a-Si3N4 with 4.3 NH2/nm² and 4.3 NH/nm², etch step (*N)SiF3 + HF(g) + H2O(g) → *NH + H2O(g) + SiF4(g) (HF breaking the last Si-N back bond, with H2O as the proton's relay; once the site has reacted with 2 HF), initial coordination shell of the reacting Si: 3 F at 1.58, 1.58 and 1.58 Å plus 1 N at 1.67 Å, scissile bond 1.67 Å, supercell area 1.16 nm²
functional: rev-vdW-DF2//r2SCAN+rVV10
remark: r2SCAN+rVV10 missed its lab check on barriers; a proton is already shared or passed in the adsorbed state; its edge-sharing tetrahedra may be unusually reactive; one patch of a glass that a learned potential made; one site of one small amorphous model; the surface is metastable, as it has a lower form
energy barrier from the adsorbed reactants to the transition state: 1.40 eV

a-GaZnO (Ga:Zn = 5:1), O atom (neighbours Ga at 1.85 Å (which has 4 O), Ga at 1.87 Å (4 O), Ga at 2.03 Å (4 O); 2.97 Å from the defect) at an O vacancy (charge +2; the missing O was bonded to 3 Ga and 1 Zn; nearest metals Ga at 1.9 Å, Zn at 2.4 Å, Ga at 2.4 Å, Ga at 2.5 Å and Ga at 3.2 Å), broadening width 1 eV, energies corrected to reproduce the experimental peak in ZnO
functional: r2SCAN with a full core hole
remark: such values missed their lab check; a learned potential made the glass
O K-edge XANES peak energy (peak 5 of 5): 545.4 eV

W (Pm-3n, cubic), Au in solid solution
functional: RPBE on r2SCAN geometries
remark: the same calculation in r2SCAN missed its lab check on differences between solutes
equilibrium activation enthalpy of vacancy-assisted diffusion, with its most stable site as the zero of energy: 6.20 eV

bare (110) face of InP, C atom (bonded to H and 2 C) of intact adsorbed hexafluoroacetylacetone (enol), adsorbate coverage of 0.68 per nm²
functional: PBEsol ΔSCF on r2SCAN+rVV10 geometries
remark: not checked against measurements
C 1s XPS chemical shift with respect to gaseous hfacH (C bonded to H and 2 C): -2.71 eV

a-InZnO (In:Zn = 1:2), O atom (neighbours Zn at 1.92 Å (which has 4 O), In at 2.03 Å (5 O), In at 2.08 Å (6 O)), no defects, quench #2, broadening = 1 eV, energy calibrated to expt. ZnO peak
functional: r2SCAN with a full core hole
remark: such values missed their lab check; a learned potential made the glass
photon energy at which the O K-edge absorption cross section first reaches 0.25 Mb: 531.34 eV
centre of gravity of the oxygen K-edge X-ray absorption spectrum over 528–548 eV: 538.48 eV
E_peak (O K-edge XAS, peak 1 of 2): 533.2 eV
O K-edge XAS peak position (peak 2 of 2): 536.5 eV

ZnSe, silicon replacing zinc (Si_Zn), in the q = +2 charge state
functional: r2SCAN + T-matrix
remark: not checked against measurements; the defect's scattering is probably a little low; a charged defect's resonance can depend on the cell's size
lowest resonance frequency of phonon scattering from scattering phase shifts, sharp and broad resonances alike: 2.9 THz

otherwise clean Ge(001)-(2×1) surface, reaction GeCl3* → GeCl2* + Cl* (decomposition of an adsorbed fragment; the group's Cl moves to a surface Ge atom that is two bonds from its site, and its Ge atom bonds to a surface Ge atom that is bonded to its site) at neighbouring atoms of two dimers in one row (Ge-GeCl3 and Ge-Cl), 2.56 nm² supercell
functional: r2SCAN+rVV10
remark: other bonds change too; the surface rearranged as it relaxed
d(Cl–Ge) at the TS (bond formed): 2.20 Å
R(Ge-Ge) in the transition-state geometry, new bond: 3.28 Å
d(Ge–Cl) at the TS (bond cleaved): 4.23 Å
lower bound on the imaginary frequency of the transition state: 43 cm-1

bare Si(111)-2×2 with adatoms, band of the symmetric Si-Cl stretch of Cl bonded to Si (mixed with the Si-Si stretch of SiH bonded to two Cl and Si; one mode per cell) at the reacting site after the step SiH2Cl2(g) → SiHCl2* + H* (at an adatom and the nearest rest atom (bare Si and bare Si)), 1.5 nm² surface cell
functional: r2SCAN+rVV10
remark: not checked against measurements; the product may have lower forms
absolute IR intensity A per cell (E-field perpendicular to the surface): 13 km/mol

baddeleyite (ZrO2), silicon replacing zirconium neighboring an oxygen vacancy (Si_Zr–V_O), charge -1, spin 1/2, on the O site with 3 Zr at a mean 2.09 Å, about C1 symmetry, nucleus: O with 3 Zr at 2.06 to 2.12 Å, 2.89 Å from the atom with the most spin
functional: r2SCAN on HSE06 geometries
remark: in a test radical the isotropic part was over 25% off the all-electron value
isotropic hyperfine interaction with the oxygen-17 nucleus: -33.8 MHz
axial component of the ¹⁷O hyperfine tensor, (A∥ − A_iso)/2: -3.37 MHz

wurtzite GaN (P63mc), S on N's site next to a vacancy of Ga, charge -1, C1 but nearly Cs symmetry, local vibrational mode: the highest of 4, in a phonon gap
functional: HSE06 at r2SCAN's lattice
remark: its lab check passed, but had no case like this
harmonic wavenumber: 400 cm-1

O-site Cl dopant in amorphous InGaZnO (In/Ga/Zn = 5/1/6), at the oxygen position bound to zinc at 1.94, 1.97 and 2.03 Å and to indium at 2.10 Å before defect formation
functional: HSE06
remark: a learned potential made the glass; not checked against measurements; one site in one model; includes a lasting rearrangement of the glass
energy change on filling the oxygen vacancy from ½Cl2 (charge +2 before and +1 after, Fermi level at the conduction band edge, negative if favourable): -1.54 eV

BN (F-43m, cubic), silicon replacing boron neighboring a nitrogen vacancy (Si_B–V_N), charge +1, spin 1/2, about Cs symmetry, nucleus: B with 4 N at 1.55 to 1.56 Å, 2.47 Å from the atom with the most spin, mean of 2 alike
functional: HSE06
remark: in a test radical the isotropic part was over 25% off the all-electron value
A(¹¹B) principal value (smallest in magnitude): 9.52 MHz
principal ¹¹B hyperfine coupling constant with the second-largest absolute value: 9.81 MHz
largest-magnitude principal value of the ¹¹B hyperfine tensor: 15.0 MHz
core polarisation term of the ¹¹B isotropic HFCC: -1.39 MHz

alpha-Al2O3, carbon replacing aluminum neighboring silicon replacing aluminum (C_Al–Si_Al), charge +1, spin 1/2, about C3 symmetry, nucleus: Al with 6 O at 1.82 to 2.17 Å, 3.0 Å from the atom with the most spin, mean of 3 alike
functional: r2SCAN on HSE06 geometries
remark: the isotropic part lacks core polarization
isotropic hyperfine parameter a for ²⁷Al: 6.08 MHz
b(²⁷Al) = (A∥ − A_iso)/2: 1.17 MHz

aqueous oxidation of the Ge-Ge bond of GeH3-GeH3 (a cluster model of germanium) by H2O2 with NH3, +3 explicit H2O, [preassociated etchant] = 1 M, one-step oxidation
functional: ωB97M-V/SMD//B3LYP-D4
remark: this method missed its lab check; ωB97M-V's barriers for Ge and SiGe are far above those from measured etch rates
largest free energy barrier at 25 °C measured from the reactants or any preceding minimum: 147.1 kJ/mol
log10 k (Eyring, per bond, k in s⁻¹, 25 °C, 1 M preassociated etchant): -13.0

aqueous-phase [Ta(C2H4O2)(OH)4]−, distorted octahedral, singlet, ligand bound by 2 alcohol O; ligand, in any protonation state: ethylene glycol
functional: B3LYP-D4/C-PCM with no outer waters
length of the O–H bond to the most positive H atom: 0.968 Å
zero-point energy (ZPE): 299.9 kJ/mol
Ta coordination number: 6

HfZrO4 (Pc, monoclinic), lanthanum replacing zirconium neighboring an oxygen vacancy (La_Zr–V_O), on the O sublattice with 1 Hf and 2 Zr neighbours, average bond length 2.11 Å, total magnetization 0 μB for q = -1 and 1 μB for q = -2
functional: HISS
remark: one charge is never the lowest (negative U); the host also self-traps holes; such values missed their lab check
vertical photoluminescence energy for hole capture at charge -2: 5.06 eV

HCOOH* dissociation to COOH* and H* on the Ru(0001) surface at a Cp precoverage of 1.9 nm⁻², supercell area of 1.59 nm²
functional: optB88-vdW//rev-vdW-DF2
remark: the same calculation in rev-vdW-DF2 missed its lab check on clean surfaces' barriers; any barrier to entering the layer is left out
transition-state energy referenced to the vapor-phase reactant: -0.49 eV

amorphous In-Ga-Zn oxide (In:Ga:Zn = 10:1:1), O atom (bonded to 3 In and 1 Ga; 2.79 Å from the defect) at interstitial H (charge -1; as H on metal; nearest metals In at 1.8 Å, Ga at 2.3 Å, In at 2.9 Å, In at 2.9 Å and In at 3.7 Å)
functional: r2SCAN
remark: not checked against measurements; a learned potential made the glass; usually not the lowest form at this charge; without the cell's charged background, about 0.2 eV higher per unit of positive charge; with the core hole its sign may differ
initial-state O 1s core-level shift (CLS) from the mean O binding energy in the defect-free film: -0.09 eV
O 1s binding energy shift without final-state effects, relative to the same atom in the absence of the defect: -0.13 eV

pristine (110) facet of rutile-type SnO2, C atom (in C5HF6O2; bonded to H and 2 C) of reacted hexafluoroacetylacetone (enol) (split into C5HF6O2 (on Sn) and H (on O)), adsorbate coverage of 0.78 per nm²
functional: r2SCAN+rVV10
remark: other products may be lower
r(C-H): 1.08 Å
length of the shortest carbon–carbon bond: 1.38 Å
longest C–C bond length: 1.39 Å
vertical offset Δz from the highest non-H atom of the pre-adsorption surface: 2.0 Å

V_O–Cl complex near the Si(001)/Al2O3 interface, 0.2 Å into amorphous Al2O3 from interface 1, the upper Si(001) face against Al2O3
functional: TASK
remark: one site in one model; one charge is only metastable; the same calculation in HSE06 missed its lab check
(+1/0) charge transition level above the Si VBM: 1.17 eV

N at the Σ5 (001) twist grain boundary in fcc Ir, one impurity atom per 0.74 nm²
functional: PBEsol
remark: only its sign in r2SCAN was checked against measurements
effect of solute on work of separation, per solute atom, Rice-Wang (positive = cohesion-enhancing, negative = embrittling), without solute rearrangement to other surface sites: -1.34 eV

H3PO4-promoted aqueous Ge-Ge hydrolysis in germanium modeled as the Ge(GeH3)3-GeH3 cluster, direct reaction in 1 M etchant without forming an adduct, 3 extra explicit solvent waters
functional: ωB97M-V/C-PCM//B3LYP-D4
remark: this method missed its lab check; in ωB97M-V/SMD it lies below a neighboring minimum, so is no barrier from that side
Gibbs free energy of the second transition state (H transfer) relative to the separated reactants at 25 °C: 181.8 kJ/mol

reaction TaBr5(g) + H2(g) + NH3(g) → TaN(s) + 5 HBr(g)
functional: optB88-vdW//rev-vdW-DF2
remark: this method missed its lab check, putting depositions too far uphill
ΔEel for the reaction: 2.39 eV
reaction free energy at 200 °C with each gas at 1 bar: 0.83 eV
reaction free energy at 300 °C with each gas at 1 bar: 0.59 eV
reaction free energy at 400 °C with each gas at 1 bar: 0.34 eV

the reaction Mo((CH3)3CN)2(N(CH3)2)2* → Mo((CH3)3CN)(N(CH3)2)2* + (CH3)3CN* on Mo(321) precovered with 5.4 CO per nm², 1.67 nm² cell
functional: rev-vdW-DF2
remark: the barrier may be far too high, as the path may not begin at the reactant's lowest pose; the layer rearranges into a higher form than its reference, and a lower one may exist
Mo–N distance in the transition state, breaking bond: 2.59 Å
imaginary frequency of the transition state (magnitude, rigid slab): 64 cm-1
net atomic Bader charges summed over the adsorbate in the transition state: -1.64 e
zero-point energy correction to the forward activation energy: -0.02 eV